DFT results

HSE06+D3(BJ) run on pristine Al-O bond near the interface of amorphous Al₂O₃ on one-layer WSe₂, 1.8 Å into the amorphous Al2O3 from interface 1, total charge 0, reaction: among the atoms of Al-O + H2, a step that breaks Al-O and H-H and forms Al-H, Al-O and O-H (remark: one path at one site in one model; a more direct path may be much lower; an end point may not be fully relaxed; not checked against measurements) finished: transition-state energy relative to the isolated neutral site and gas-phase H₂ = 1.82 eV
HISS run on V_O near the interface of m-HfO₂ (001) over amorphous SiO₂, 0.5 Å into the monoclinic HfO2 from interface 2, total charge 0, reaction: the O vacancy + H2 → 2 H on its cations (remark: one path at one site in one model; not checked against measurements) finished: transition-state energy relative to the isolated neutral site and gas-phase H₂ = 1.49 eV, EFS relative to neutral site + H₂(g) = -1.10 eV